| crystal | space group | theory | result | experiment |
|---|---|---|---|---|
| NdPd₂Ge | No. 62 | r2SCAN meta-GGA | ρ_calc 9.30 g/cm^3; E_compound − E_competing phases -2 meV per atom; electronic DOS g(E_F) 0.40 per eV per atom | - |
| V₂Al₃ | No. 12 | r2SCAN meta-GGA | ρ_calc 4.24 g/cm^3; E_coh 4.30 eV/atom; electronic DOS g(E_F) 0.32 per eV per atom | - |
| Nb₃SeI₃Cl₄ | No. 156 | rev-vdW-DF2 | ρ_calc 5.01 g/cm^3; E_compound − E_competing phases 33 meV per atom | - |
| Hg8Cd3VTe12 | P1 | r2SCAN+rVV10 | ρ_calc 7.11 g/cm^3; E_compound − E_competing phases 48 meV per atom; E_coh 2.12 eV/atom | - |
| Mg₇In₂ | No. 162 | r2SCAN meta-GGA | ρ_calc 3.23 g/cm^3; E_compound − E_competing phases 49 meV per atom; E_coh 1.91 eV/atom; electronic DOS g(E_F) 0.33 per eV per atom | - |
| tetragonal CaTiO₃ perovskite | - | r2SCAN+rVV10 | ρ_calc 4.07 g/cm^3; E_compound − E_competing phases 18 meV per atom; E_coh 6.63 eV/atom | CaTiO3 (orthorhombic, Pnma): density = 4.1 g/cm³ |
| Sb₃Se₄ | No. 12 | r2SCAN+rVV10 | ρ_calc 5.85 g/cm^3; E_compound − E_competing phases 95 meV per atom; E_coh 2.92 eV/atom; electronic DOS g(E_F) 0.19 per eV per atom | - |
| CdNb₂O₆ | No. 60 | r2SCAN meta-GGA | ρ_calc 5.84 g/cm^3; E_compound − E_competing phases -46 meV per atom; E_coh 6.05 eV/atom | density = 5.93 g/cm³ (single crystal, 290 K) |
| ordered Mg₀.₂₅Cd₀.₇₅CO₃ | No. 148 | r2SCAN+rVV10 | ρ_calc 4.65 g/cm^3; E_compound − E_competing phases 2 meV per atom; E_coh 5.27 eV/atom | - |
| Pd₂₅Ge₉ | No. 147 | r2SCAN meta-GGA | ρ_calc 10.88 g/cm^3; E_compound − E_competing phases 15 meV per atom; E_coh 4.48 eV/atom; electronic DOS g(E_F) 0.38 per eV per atom | - |
| L12 ScPt3 | Pm-3m | r2SCAN+rVV10 | ρ_calc 16.82 g/cm^3; E_coh 6.76 eV/atom; electronic DOS g(E_F) 0.716 per eV per atom | - |
| CuNiSe₂ | No. 2 | r2SCAN meta-GGA | ρ_calc 6.47 g/cm^3; E_compound − E_competing phases 33 meV per atom; E_coh 3.66 eV/atom; electronic DOS g(E_F) 0.36 per eV per atom | - |
| DyBiSe₃ | No. 160 | r2SCAN+rVV10 | ρ_calc 7.11 g/cm^3; E_compound − E_competing phases 38 meV per atom | - |
| CuGaTeSe | No. 9 | r2SCAN meta-GGA | ρ_calc 5.76 g/cm^3; E_compound − E_competing phases 14 meV per atom; E_coh 3.33 eV/atom | - |
| CdAl₄As₃PSe | No. 160 | r2SCAN meta-GGA | ρ_calc 3.95 g/cm^3; E_compound − E_competing phases 19 meV per atom; E_coh 3.65 eV/atom | - |
| PbPtBr₆ | No. 15 | r2SCAN+rVV10 | ρ_calc 6.18 g/cm^3; E_compound − E_competing phases 7 meV per atom; E_coh 2.89 eV/atom | - |
| CuCdAlTe₃ | No. 122 | r2SCAN meta-GGA | ρ_calc 5.44 g/cm^3; E_compound − E_competing phases 14 meV per atom; E_coh 3.02 eV/atom | - |
| Li₃FeN₂ | No. 72 | r2SCAN meta-GGA | ρ_calc 3.16 g/cm^3; E_compound − E_competing phases -75 meV per atom; E_coh 3.73 eV/atom | - |
| AgPtO₂ | No. 10 | r2SCAN meta-GGA | ρ_calc 10.24 g/cm^3; E_compound − E_competing phases 23 meV per atom; E_coh 4.02 eV/atom | - |
| InGe₆Te₈ | No. 148 | r2SCAN+rVV10 | ρ_calc 5.71 g/cm^3; E_compound − E_competing phases 107 meV per atom; E_coh 3.16 eV/atom; electronic DOS g(E_F) 0.50 per eV per atom | - |
| Ga2Al4O9 | P-3c1 | r2SCAN+rVV10 | ρ_calc 4.91 g/cm^3; E_compound − E_competing phases 10 meV per atom; E_coh 6.06 eV/atom | - |
| V₂AlC MAX phase | - | r2SCAN meta-GGA | ρ_calc 4.95 g/cm^3; E_compound − E_competing phases -37 meV per atom; E_coh 5.73 eV/atom; electronic DOS g(E_F) 0.59 per eV per atom | density = 4.87 g/cm³ (theoretical density from lattice parameters) |
| Bi₁₅Sc₁₆RuS₄₈ | No. 146 | r2SCAN meta-GGA | ρ_calc 4.80 g/cm^3; E_compound − E_competing phases 82 meV per atom; E_coh 4.32 eV/atom | - |
| Ba4BiAsO | I4mm | r2SCAN+rVV10 | ρ_calc 5.74 g/cm^3; E_compound − E_competing phases -5 meV per atom; E_coh 4.25 eV/atom | - |